DFT results

With HSE06-D3(BJ)//r2SCAN+rVV10, we obtain for the reaction H2O(g) → OH* + H* (dissociative adsorption) at neighbouring atoms of two dimers in one row (bare Si and bare Si) on H-terminated Si(001)-(2×1) except at the reaction site (lateral cell area of 2.36 nm²) (remark: r2SCAN+rVV10 missed its lab check on barriers) an activation barrier relative to the adsorbed state of 0.10 eV, an E_TS relative to separated reactants of -0.59 eV and a reverse reaction barrier of 2.19 eV. With ωB97M-V//ωB97X-D3(BJ), we obtain for the gas-phase dissociation Y(OMe)⁺ → Y⁺ + OCH3 (remark: not checked against measurements; a ground state's spin is unsure; spin-contaminated) a dissociation energy at 0 K of 5.18 eV. With r2SCAN+rVV10//rev-vdW-DF2, we obtain for CdCl2-type CoCl2 in R-3m (remark: open d shells are described poorly without a U; only collinear orders in a small cell were searched) a net magnetisation per formula unit of 0.00 Bohr magnetons and a max. atomic moment of 2.61 Bohr magnetons. Measurements on it find an ordered moment of 3.1 μB (rhombohedral, for Co, neutron diffraction). With r2SCAN, we obtain for an In atom (bonded to 5 O at 2.05 to 2.22 Å) in amorphous InGaZnO4 (cooled at 3 K/ps) (defect-free, quenched sample 7) (remark: such values missed their lab check, which had only other elements; a learned potential made the glass) a ¹¹⁵In quadrupolar coupling constant C_Q of 105 MHz and an asymmetry parameter η of the electric field gradient tensor of 0.49.